{"compound": "orthorhombic Zn2BeTe3(100) slab", "space_group": "#44", "system": "film thickness 4.2 Å", "method": "HSE06 hybrid DFT", "VBM depth below vacuum [eV]": 5.98}
{"compound": "PdAuIn2", "space_group": "P-3m1", "system": "(10-10) surface, 3.6 Å film", "method": "r2SCAN+SOC", "remark": "doubtful: it includes the strain energy of another functional's geometry", "surface energy γ [J/m2]": 0.81}
{"compound": "cubic MnTlCs2Cl6", "space_group": "#225", "method": "HSE12s", "computed electronic band gap [eV]": 0.00}
{"compound": "tetragonal CuKFCl2(100) slab", "space_group": "#140", "system": "film thickness 13.9 Å", "method": "DFT-LDA", "DOS near EF (about ±0.2 eV) [states/eV per atom]": 0.226}
{"compound": "orthorhombic BaZnO2 (barium zinc oxide)", "space_group": "#62", "system": "(100) facet, film thickness 6.0 Å", "method": "DFT (PBEsol)", "computed electronic band gap [eV]": 1.59}
{"compound": "rhombohedral Al2Zn3Te6", "space_group": "#146", "system": "neutral point defect Zn_i, calculated in a cell of 33 atoms", "method": "HSE06 hybrid DFT", "computed largest gap near EF [eV]": 1.438, "computed electronic gap between occupied and empty levels [eV]": 1.438}
{"compound": "hexagonal ZnLi2Si(0001) slab", "space_group": "#194", "system": "film thickness 16.3 Å", "method": "r2SCAN+D3(BJ)", "DOS near EF (about ±0.2 eV) [states/eV per atom]": 0.082}
{"compound": "In2AlP3", "space_group": "Cm", "system": "(010) surface, 18.3 Å film", "method": "PBEsol+D3(BJ)", "VBM depth below vacuum [eV]": 5.33}
{"compound": "tetragonal AgMgBa(100) slab", "space_group": "#129", "system": "film thickness 7.0 Å", "method": "DFT (PBEsol)", "remark": "doubtful", "DOS near EF (about ±0.2 eV) [states/eV per atom]": 0.867}
{"compound": "cubic ZnBe3Te4", "space_group": "#215", "system": "point defect Sb_Te, substituted fraction x = 1/32", "method": "r2SCAN meta-GGA", "substitution energy [eV]": 1.89}
{"compound": "BiSb3S2Te4", "space_group": "Pm", "system": "sheet, 2 layers", "method": "r2SCAN+D3(BJ)", "computed Eg^dir [eV]": 0.673}
{"compound": "trigonal VMnInF6(11-20) slab", "space_group": "#149", "system": "film thickness 5.5 Å", "method": "DFT (PBEsol)", "surface energy γ [J/m2]": 0.25}
{"compound": "orthorhombic Ni8CoFe3", "space_group": "#65", "system": "neutral point defect Co_Fe (next to 1 Co and 11 Ni), calculated in a cell of 24 atoms", "method": "DFT (PBEsol)", "total spin magnetic moment of the cell [μ_B]": 29.27, "maximum atom-resolved spin moment [μ_B]": 2.790}
{"compound": "cubic CuRbH2", "space_group": "#227", "method": "r2SCAN meta-GGA", "directionally averaged hole effective mass (harmonic mean) [m_0]": 0.758, "Hill shear modulus [GPa]": 25.68, "polycrystalline Young's modulus (Hill) [GPa]": 63.61, "VRH Poisson's ratio": 0.239, "isotropic aggregate VP [km s⁻¹]": 4.176, "transverse sound velocity vt of the polycrystalline aggregate [km s⁻¹]": 2.447}
{"compound": "rhombohedral GeSb2Te4 (GST-124)", "space_group": "#166", "system": "(10-11) facet, film thickness 3.7 Å", "method": "r2SCAN meta-GGA", "work function [eV]": 4.96}
{"compound": "monoclinic SrLiBO3", "space_group": "#14", "system": "point defect Si_B, substituted fraction x = 1/4", "method": "DD-PBE0", "computed largest gap near EF [eV]": 4.135, "computed electronic gap between occupied and empty levels [eV]": 4.135, "total spin magnetic moment of the cell [μ_B]": 1, "maximum atom-resolved spin moment [μ_B]": 0.182, "experimental value": "SrLiBO3 (P21/c): optical gap = 5.81 eV (powder, sol-gel phosphor host, Gd-doped samples studied, diffuse reflectance)"}